Zr2CH2 (space group P-3m1), spin-orbit: if heavy
functional: r²SCAN
ρph(300 K) along the best-conducting direction (r2SCAN, SOC-corrected where applicable): 7.92 μΩ·cm
resistivity along the most resistive direction divided by that along the least resistive (r²SCAN, any spin-orbit correction included): 1.04
phonon-limited resistivity at 77 K from the Ziman formula (r2SCAN, including any spin-orbit correction): 0.60 μΩ·cm
d ln ρe-ph/dT at T = 300 K (r2SCAN, SOC-corrected where applicable): 0.478 % per K
Drude relaxation time at 300 K (r2SCAN, with any spin-orbit correction): 32.4 fs
r²SCAN intraband plasma frequency with spin-orbit coupling correction, if any: 4.34 eV

Sn4Ge25 (space group I-4)
functional: r²SCAN
formation energy: 0.1 eV atom⁻¹

tetragonal intermetallic In6Ga (space group P4/mmm, no. 123)
functional: r²SCAN
formation energy: 0.0 eV atom⁻¹

hexagonal strontium neodymium telluride SrNd3Te4 (space group P6_3mc, no. 186)
functional: r²SCAN
mean imaginary relative permittivity ε″ due to interband transitions in the 800–2500 nm range: 19.6
spectrally averaged (700–1350 nm) volume-normalised absorption of a small nanosphere in water: 18.8 μm² per μm³
spectrally averaged (400–700 nm) volume-normalised absorption of a small nanosphere in water: 16.9 μm² per μm³

alpha-As2Te3 (space group C2/m)
functional: HSE06
calculated Eg^dir: 0.79 eV
measured: band gap 1.0 eV (298 K)

trigonal scandium indium sulfide ScIn3S6 (space group P-31c, no. 163)
functional: a learned potential, at 300 K with vibrations, on a structure that the potential relaxed and DFT didn't
V(300 K) from an ML potential including phonons: 30.88 A^3/atom

double perovskite Ca3WO6, wavelength: 193, thickness: 2000, diameter: 50, bias: 3, gap: HSE06, bands: semilocal
functional: a photodiode's simulation (drift-diffusion, with HSE06's gap and AMSET on r2SCAN's bands)
photodetector bandwidth: 0.89 GHz
quantum efficiency at a wavelength of 193 nm: 100 %
bandwidth × quantum efficiency: 0.89 GHz
saturation current density J_sat: 141.7 A/cm²

orthorhombic intermetallic Ni2Pt (space group Immm, no. 71), (031) surface
functional: r²SCAN
specific surface energy: 1.9 J/m2

orthorhombic Rb3CuO2F2 (space group Pmma, no. 51)
functional: r2SCAN+rVV10
crystal density: 3.76 g/cc
ΔE vs. competing phases: 94 meV atom⁻¹
cohesive energy: 3.68 eV atom⁻¹

monoclinic intermetallic CdBi4 (space group P2_1/c, no. 14)
functional: r2SCAN+rVV10
atomic volume: 35 A^3/atom

layered LiTiO2
functional: r2SCAN, from the optical spectrum
Drude plasma frequency: 2.73 eV

NaAg3Si2O6 (space group Pca21)
functional: r2SCAN+rVV10
atomic volume: 13 A^3/atom

YNb3O6 (space group Cm)
functional: r²SCAN
net magnetic moment μ: 0.0 μB/atom

CdTe2 (space group Pbca), temperature: 600, bands: hse06, carriers: holes, doping: 19
functional: perturbation theory (r2SCAN)
electronic relative permittivity εel provided to AMSET: 12.3

tetragonal strontium tin antimonide SrSnSb2 (space group I-42d, no. 122)
functional: r²SCAN
atomic volume: 38 A^3/atom

orthorhombic aluminum vanadium oxide AlVO4 (space group Cmcm, no. 63), carriers: holes
functional: PBEsol, with HSE06's band energies
μh (best axis, full matrix elements): 36 cm² V⁻¹ s⁻¹
weighted hole mobility μ(m*_DOS/me)^(3/2): 71 cm² V⁻¹ s⁻¹
hole transport relaxation time τh: 27 fs
magnitude of the Seebeck coefficient at a hole concentration of 10¹⁸ cm⁻³ in that model: 530 μV K⁻¹
percentage of hole resistivity due to acoustic phonon scattering (rounded to the nearest 5%): 5 %
hole DOS effective mass from the HSE06 band structure: 2.02 m_0

orthorhombic ZrIBr (space group Pnnm, no. 58), temperature: 300
functional: derived from AMSET without the carriers' screening of phonons (r2SCAN's bands fitted to HSE06's, with spin-orbit coupling), and from the phonons' Boltzmann equation (r2SCAN+rVV10)
p-type zT_max at 900 K with κ_lat extrapolated from 300 K: 1.14

rhombohedral Mg2Cd2InAsSe4 (space group R3m, no. 160)
functional: TASK
calculated Eg,dir^TASK − Eg,fund^TASK: 0.00 eV

rhombohedral platinum iridium telluride PtIrTe2 (space group R3m, no. 160)
functional: r2SCAN+D4
calculated Eg: 0.0 eV

tetragonal La2O2Te (space group I4/mmm, no. 139)
functional: HSE06
HSE06 differential Raman cross section per unit volume of the most intense peak above 50 cm⁻¹: 229.6 10⁻⁹ per cm and steradian
HSE06 Raman efficiency summed over all non-longitudinal modes above 50 cm⁻¹: 405.2 10⁻⁹ per cm and steradian
area of the dominant Raman line normalised to that of the whole spectrum, from the HSE06 hybrid functional: 57 %
highest zone-centre vibrational wavenumber from HSE06, excluding the LO shift: 424 cm^-1

CuGaGeTe4 (space group I-4)
functional: HSE06
calculated Eg^dir: 1.37 eV
crystal density: 5.73 g/cc

Zn2InOF5 (space group Cmm2)
functional: r2SCAN+rVV10
calculated Eg^dir: 2.86 eV

cubic magnesium copper germanide MgCuGe (space group F-43m, no. 216)
functional: r²SCAN
electrical resistivity at 300 K: 8 μΩ·cm

triclinic SnGe4Si2 (space group P-1, no. 2)
functional: r²SCAN
atomic volume: 23 A^3/atom